harmonic transition-state theory on r2SCAN+rVV10//rev-vdW-DF2 run on reaction NH3* + F* → NH2* + HF* on Ru(0001) precovered with 5.9 N per nm², simulation cell of 1.02 nm² in the surface plane (remark: the same calculation in rev-vdW-DF2 missed its lab check on clean surfaces' barriers) finished: log10 of the forward rate constant in s⁻¹ at 200 °C, per site at unit coverages = -0.4, log10 of the forward rate constant in s⁻¹ at 300 °C, per site at unit coverages = 1.9, log10 of the forward rate constant in s⁻¹ at 400 °C, per site at unit coverages = 3.5, 300 °C reverse rate constant per site at unit coverages, log10(k/s⁻¹) = 7.8